First-principles data

r2SCAN + SOC run on Cs₂CuAuI₆ in I4/mmm finished: spin splitting of the valence band = 0.00 meV, valence-band spin-splitting coefficient α = 0.00 eV Å, conduction band spin-splitting energy = 0.00 meV, conduction-band spin-splitting coefficient α = 0.00 eV Å
r2SCAN + SOC run on BaHfWN₄ in P2₁/m finished: spin splitting of the valence band = 0.00 meV, valence-band spin-splitting coefficient α = 0.00 eV Å, conduction band spin-splitting energy = 0.00 meV, conduction-band spin-splitting coefficient α = 0.00 eV Å